First-principles data

Calculations on TiO2-II with DFT-r2SCAN yield an E_ST (electron) of 0.24 eV and an energy of the self-trapped electron level below the conduction band edge of 0.79 eV.

With DFT-r2SCAN, we obtain for cotunnite HfO2 (remark: no self-trapped carrier was found) an E_ST (electron) of 0.00 eV and an electron self-trapping energy at a metal or metalloid site of 0.00 eV.

Calculations on monoclinic Ag2Au4Ga3Al3O12 (space group P2/m) with DFT-r2SCAN (remark: no self-trapped carrier was found) yield an E_ST (electron) of 0.00 eV.

With DFT-r2SCAN, we obtain for tetragonal MgTa2O6 (space group P42/mnm) an E_ST (electron) of 0.32 eV and an energy of the self-trapped electron level below the conduction band edge of 1.51 eV.

With DFT-r2SCAN, we obtain for tetragonal LiTaMoO6 (space group P-421m) an E_ST (electron) of 0.57 eV, an energy of the self-trapped electron level below the conduction band edge of 1.41 eV and an electron self-trapping energy at a metal or metalloid site of 0.57 eV.

Calculations on cubic CaPd3Ti4O12 (space group Im-3) with DFT-r2SCAN yield an E_ST (electron) of 0.12 eV and an energy of the self-trapped electron level below the conduction band edge of 0.79 eV.

Calculations on BiAlTeO6 (space group P312) with DFT-r2SCAN yield an E_ST (electron) of 0.79 eV, an energy of the self-trapped electron level below the conduction band edge of 2.16 eV and an electron self-trapping energy at a metal or metalloid site of 0.79 eV.

With DFT-r2SCAN, we obtain for monoclinic KAs3O6 (space group P21) an E_ST (electron) of 0.75 eV, an energy of the self-trapped electron level below the conduction band edge of 2.62 eV and an electron self-trapping energy at a metal or metalloid site of 0.75 eV.